DFT results

r2SCAN+rVV10 predicts that Cr3Mn2KTe8 in No. 12 has an average volume per atom of 27.1 Å^3/atom. r2SCAN gives Sr2CaMoO6 in C2/m a bulk/shear modulus ratio of 2.38, a longitudinal sound velocity vL of 6.32 km/s, a shear wave velocity of 3.28 km/s, a mean acoustic wave velocity of 3.67 km/s, a Debye temp. of 455 K and a lower limit of lattice thermal conductivity of 1.2 W/(m K).